With r2SCAN+rVV10, we obtain for CF3COOH adsorbed on amorphous SiO2 with 4.1 OH per nm² (1.45 nm² cell) (remark: one patch of a glass that a learned potential made; the slab has a lower form) a change in the surface-normal dipole moment per cell on adsorption, positive if its positive end is on the vacuum side of -0.13 e Å, a ZPE correction to the adsorption energy of 0.06 eV and a harmonic adsorption entropy at 250 °C and 1 bar of -186 J/(mol K).